formula & space group & functional & result \\
\hline
MgCo4O5 & R3m & MACE-MPA-0 (machine-learned potential) & G_H 43.36 GPa; polycrystalline Young's modulus (Hill) 118.1 GPa; elastic constant C11 218.4 GPa; elastic constant C12 117.8 GPa; elastic constant C13 96.30 GPa; elastic constant C33 224.0 GPa \\
Sc3InN4 & Fmmm & PBEsol & heat of formation -1.49 eV atom⁻¹ \\